DFT results

r2SCAN+rVV10 gives chalcopyrite MgGeAs₂ a formation energy from the elements of -0.34 eV per atom.
r2SCAN meta-GGA gives intermetallic LiMn₂Ni₉ (P4/mmm) a formation energy from the elements of -0.10 eV per atom.
HSE06 hybrid DFT predicts that Ga₃CuP₂Se₂ (P4̄m2) has a theoretical minimum direct band gap of 1.62 eV and a theoretical SOC-corrected band gap of 1.57 eV.
r2SCAN meta-GGA predicts that the (112) surface of Sc3HfSi8 (Pmm2) has an E_surf of 1.47 J/m2.
r2SCAN meta-GGA predicts that hafnium titanium nitride (HfTiN) (Cmmm) has a volume per atom of 13.8 Å³/atom.
DFT (PBEsol) predicts that Li2ZrWO6 (R3) has a formation energy from the elements of -2.62 eV per atom.
In the lab, PtSi (orthorhombic, Pnma) shows a density of 12.4 g/cm³ (298 K). DFT-LDA gives platinum silicide (PtSi) (P2₁2₁2₁) a crystallographic density Dx of 12.63 g cm⁻³, a decomposition energy ΔEd (compound minus competing phases) of -42 meV/atom and a density of states at the Fermi level of 0.23 per eV per atom.
HSE06 hybrid DFT gives zirconium tin oxide (ZrSnO₄) (P2/c) a theoretical Eg of 5.25 eV.